DFT results

Formula  System  Method  Distance from the K atom to its nearest neighbour, P (charge 0) [Å]  Displacement of the K atom from the lattice site (charge 0) [Å]  Distance from the K atom to its nearest neighbour, P (charge -1) [Å]  Displacement of the K atom from the lattice site (charge -1) [Å]  Distance from the K atom to its nearest neighbour, P (charge -2) [Å]  Displacement of the K atom from the lattice site (charge -2) [Å]
3C-GaP  K incorporated on the Ga sublattice (K_Ga)  HSE06  2.78  1.20  2.70  1.03  2.73  0.95